Computed values

r2SCAN+rVV10 gives orthorhombic TaZn$_2$N$_3$ (space group Cmc2$_1$) a compression modulus of 161 GPa.
DFT-HSE06 gives tetragonal AlSr$_3$O$_4$F (space group I4/mcm) a calculated smallest valence-to-conduction band separation at the same k-point of 6.30 eV, a volumetric mass density of 4.86 g/cc and an E$_{hull}$ (compound itself excluded from the hull) of 2 meV per atom.